{"compound": "amorphous InGaZnO4 of low density (5.53 g/cm³)", "system": "Ga atom (bonded to 5 O at 1.83 to 2.11 Å), defect-free, quenched sample 2", "method": "HSE06 on r2SCAN geometries", "remark": "such values missed their lab check; a learned potential made the glass", "quadrupole coupling C_Q of ⁷¹Ga [MHz]": 22.1}